The (11-20) surface plane of In5P3As2 [R-3m, No. 166] (3.9 Å thick layer) was studied in DFT (r2SCAN), where its D(E) averaged from about 0.2 eV below to about 0.2 eV above EF equals 0.221 states/eV per atom.
Within DFT (r2SCAN), Pd5Ag3 [Fmmm, No. 69] is found to have a D(E) averaged from about 0.2 eV below to about 0.2 eV above EF of 0.669 states/eV per atom.
Within hybrid DFT (HSE06), the (100) surface plane of Sc4SiSe3 [I4/mmm, No. 139] (8.1 Å thick layer) (remark: doubtful) is found to have a D(E) averaged from about 0.2 eV below to about 0.2 eV above EF of 0.306 states/eV per atom.
The (010) surface plane of ZrTiTe3 [P2_1/m, No. 11] (5.7 Å thick layer) was studied in DFT-PBEsol, where its D(E) averaged from about 0.2 eV below to about 0.2 eV above EF equals 0.739 states/eV per atom.